Crystal & Symmetry & Case & Theory & Calculated band gap [eV] \\
\hline
HfWZr2C4 & Pmmm & fixed HfWTi2C4 cell & DFT-HSE06 & 0.0 \\
ordered Ga0.5Al0.5N & Cm & under uniaxial strain of +1.5% in the [100] direction & mTASK & 4.1 \\
CsRbSn2O3 & R-3m & - & QSGW & 2.9 \\
NbCuNi6 & Cmmm & biaxially strained by -2% in the (001) plane & HSE12 & 0.0 \\
Al4As3Sb & Pmm2 & at 4.5 GPa & DFT-HSE06 & 1.3 \\
ZrSi5C6 & R3 & - & DD-r²SCANH & 2.1 \\
AlSiS & R-3m & - & HSE06+D3(BJ) & 1.5 \\
Cs2Li4Br5Cl & I-42m & at 1 GPa & TASK & 7.3 \\
MoPt & P4/mmm & - & DFT-HSE06 & 0.0 \\
Ba3Hf2O7 & I4/mmm & biaxially strained by -1.5% in the (100) plane & GW (G0W0@r²SCAN) & 5.1 \\
ScAgSe2 & P3m1 & fixed ScAgS2 cell & DFT-r2SCAN & 1.1 \\
In2Al5As4P3 & R3m & -1% biaxial strain in the (0001) plane & PBE0+SOC & 2.0 \\